{"compound": "trigonal LiTi2Ta6Nb10C15S6", "space_group": "P-31m, No. 162", "method": "DFT (r2SCAN)", "volumetric mass density [g/cm3]": 8.02, "signed distance to the hull of all other phases (positive above) [meV/atom]": 31, "cohesive energy E_c [eV atom⁻¹]": 7.25, "density of states at the Fermi level [per eV per atom]": 0.11}
{"compound": "monoclinic CsGaTeS", "space_group": "C2/c, No. 15", "method": "DFT (r2SCAN)", "volumetric mass density [g/cm3]": 4.30, "signed distance to the hull of all other phases (positive above) [meV/atom]": -11, "cohesive energy E_c [eV atom⁻¹]": 3.28}
{"compound": "Ce2Ac2O7", "space_group": "Fd-3m", "method": "r2SCAN+rVV10", "volumetric mass density [g/cm3]": 7.67, "signed distance to the hull of all other phases (positive above) [meV/atom]": -14, "cohesive energy E_c [eV atom⁻¹]": 7.04}
{"compound": "cubic IrPtSi", "space_group": "F-43m, No. 216", "method": "DFT (r2SCAN)", "volumetric mass density [g/cm3]": 15.40, "signed distance to the hull of all other phases (positive above) [meV/atom]": -46, "cohesive energy E_c [eV atom⁻¹]": 6.56, "density of states at the Fermi level [per eV per atom]": 0.28}
{"compound": "trigonal Li4Ag19GaBr24", "space_group": "P3m1, No. 156", "method": "r2SCAN+D4", "volumetric mass density [g/cm3]": 5.01, "signed distance to the hull of all other phases (positive above) [meV/atom]": 88}
{"compound": "tetragonal TiCuH", "space_group": "P4/nmm, No. 129", "method": "r2SCAN+rVV10", "volumetric mass density [g/cm3]": 6.16, "signed distance to the hull of all other phases (positive above) [meV/atom]": 41, "cohesive energy E_c [eV atom⁻¹]": 4.10, "density of states at the Fermi level [per eV per atom]": 0.40}
{"compound": "Fe2WAl", "space_group": "Fm-3m", "method": "DFT (r2SCAN)", "volumetric mass density [g/cm3]": 10.50, "signed distance to the hull of all other phases (positive above) [meV/atom]": 64, "cohesive energy E_c [eV atom⁻¹]": 5.33, "density of states at the Fermi level [per eV per atom]": 0.36}
{"compound": "rhombohedral Bi2AlIrO6", "space_group": "R-3, No. 148", "system": "without spin polarization", "method": "DFT (r2SCAN)", "volumetric mass density [g/cm3]": 10.38, "cohesive energy E_c [eV atom⁻¹]": 4.79}
{"compound": "tetragonal LaRuIrSi2", "space_group": "I-4m2, No. 119", "method": "DFT (PBEsol)", "volumetric mass density [g/cm3]": 9.38, "signed distance to the hull of all other phases (positive above) [meV/atom]": -18, "density of states at the Fermi level [per eV per atom]": 0.48}
{"compound": "trigonal Ni2Cu5Sn4Sb4", "space_group": "P-3m1, No. 164", "method": "DFT (r2SCAN)", "volumetric mass density [g/cm3]": 8.14, "cohesive energy E_c [eV atom⁻¹]": 3.50, "density of states at the Fermi level [per eV per atom]": 0.392}
{"compound": "AgBeAuO4", "space_group": "Cmme", "method": "r2SCAN+rVV10", "volumetric mass density [g/cm3]": 7.51, "signed distance to the hull of all other phases (positive above) [meV/atom]": 68, "cohesive energy E_c [eV atom⁻¹]": 4.12}
{"compound": "hexagonal NaTh2S3", "space_group": "P6_3/mmc, No. 194", "method": "DFT (r2SCAN)", "volumetric mass density [g/cm3]": 6.75, "signed distance to the hull of all other phases (positive above) [meV/atom]": 142, "cohesive energy E_c [eV atom⁻¹]": 5.49, "density of states at the Fermi level [per eV per atom]": 0.44}
{"compound": "tetragonal MgCoCrO4", "space_group": "P4_122, No. 91", "method": "DFT (r2SCAN)", "volumetric mass density [g/cm3]": 4.68, "signed distance to the hull of all other phases (positive above) [meV/atom]": 62, "cohesive energy E_c [eV atom⁻¹]": 5.22}
{"compound": "monoclinic LiVO2(OH)2", "space_group": "P2_1, No. 4", "method": "DFT (r2SCAN)", "volumetric mass density [g/cm3]": 1.93, "signed distance to the hull of all other phases (positive above) [meV/atom]": 52, "cohesive energy E_c [eV atom⁻¹]": 4.71}
{"compound": "orthorhombic CdZnP4", "space_group": "C222_1, No. 20", "method": "r2SCAN+rVV10", "volumetric mass density [g/cm3]": 3.94, "signed distance to the hull of all other phases (positive above) [meV/atom]": 11, "cohesive energy E_c [eV atom⁻¹]": 3.10}
{"compound": "Pt3PbSn5", "space_group": "Imm2", "method": "DFT (PBEsol)", "volumetric mass density [g/cm3]": 11.19, "signed distance to the hull of all other phases (positive above) [meV/atom]": 35, "density of states at the Fermi level [per eV per atom]": 0.36}
{"compound": "tetragonal RuPt4", "space_group": "P4/nmm, No. 129", "method": "DFT (r2SCAN)", "volumetric mass density [g/cm3]": 19.61, "signed distance to the hull of all other phases (positive above) [meV/atom]": 2, "cohesive energy E_c [eV atom⁻¹]": 5.82, "density of states at the Fermi level [per eV per atom]": 1.38}
{"compound": "tetragonal CdZn2F6", "space_group": "P4_2/mnm, No. 136", "method": "DFT (r2SCAN)", "volumetric mass density [g/cm3]": 5.18, "signed distance to the hull of all other phases (positive above) [meV/atom]": 24, "cohesive energy E_c [eV atom⁻¹]": 3.54}
{"compound": "monoclinic SbSe2", "space_group": "C2/m, No. 12", "method": "r2SCAN+rVV10", "volumetric mass density [g/cm3]": 5.69, "signed distance to the hull of all other phases (positive above) [meV/atom]": 44, "cohesive energy E_c [eV atom⁻¹]": 2.93}
{"compound": "tetragonal Zn15RhTe16", "space_group": "I-42m, No. 121", "method": "r2SCAN+rVV10", "volumetric mass density [g/cm3]": 5.81, "cohesive energy E_c [eV atom⁻¹]": 2.68}
{"compound": "CuTcAsO7", "space_group": "P-1", "method": "r2SCAN+U+rVV10", "volumetric mass density [g/cm3]": 4.78, "signed distance to the hull of all other phases (positive above) [meV/atom]": 8}
{"compound": "cubic LuPt7", "space_group": "Fm-3m, No. 225", "method": "DFT (r2SCAN)", "volumetric mass density [g/cm3]": 20.02, "signed distance to the hull of all other phases (positive above) [meV/atom]": 21, "cohesive energy E_c [eV atom⁻¹]": 6.05, "density of states at the Fermi level [per eV per atom]": 1.10}
{"compound": "CuAu-type NaBi", "expt.": "density 6.65 g/cm³ (X-ray)", "method": "DFT (r2SCAN)", "volumetric mass density [g/cm3]": 6.82, "signed distance to the hull of all other phases (positive above) [meV/atom]": -46, "cohesive energy E_c [eV atom⁻¹]": 2.07, "density of states at the Fermi level [per eV per atom]": 0.33}
{"compound": "Rb3Gd2ScO6", "space_group": "C2/m", "method": "r2SCAN+rVV10", "volumetric mass density [g/cm3]": 6.00, "signed distance to the hull of all other phases (positive above) [meV/atom]": 17, "cohesive energy E_c [eV atom⁻¹]": 5.64}